r2SCAN gives O on N's site next to interstitial H in wurtzite GaN [P63mc] (charge 0, Cs symmetry, local vibrational mode: the highest of 4) a H→D isotope shift of the defect's harmonic vibrational frequency of -513.4 1/cm and a harmonic H/D frequency ratio with the defect's H replaced by D of 1.399.
r2SCAN+rVV10 gives the reaction Hf(NMe2)4 → C8H23HfN4* + H* (by C-H scission; Hf(NMe2)4 = tetrakis(dimethylamido)hafnium) at a full inhibitor layer of acetylacetone (enol) (bound by Hacac → C5H7O2* + ½ H2; 2.5 per nm²) on pristine Ru(0001) (1.57 nm² cell) (remark: not checked against measurements; the inhibitors move aside, over an unknown barrier) a TS energy relative to separated reactants of 0.07 eV, an activation barrier relative to the adsorbed state of 1.05 eV, a ΔE_TS = E_TS(with inhibitor) − E_TS(without inhibitor), best site on each surface of 3.64 eV and a reaction energy with the products still adsorbed, referenced to the separated reactants of -0.69 eV.
HSE06 on r2SCAN+rVV10 geometries gives a free-standing (001) slab of polar orthorhombic (Pca21) ZrO2 with 7 cation layers (polar axis c, bare, faces named by its polarization as cut) (remark: not checked against measurements) a bulk energy of the parent phase with respect to monoclinic P21/c bulk of 62.7 meV per cation.
ωB97X-D3(BJ) gives gaseous CBrI2⁻ (singlet, anion of: bromodiiodomethyl radical) a harmonic frequency 1 of 6 (lowest to highest) of 105 1/cm, a harmonic frequency 2 of 6 (lowest to highest) of 117 1/cm, a harmonic frequency 3 of 6 (lowest to highest) of 158 1/cm, a harmonic frequency 4 of 6 (lowest to highest) of 434 1/cm, a harmonic frequency 5 of 6 (lowest to highest) of 507 1/cm and a harmonic frequency 6 of 6 (lowest to highest) of 519 1/cm.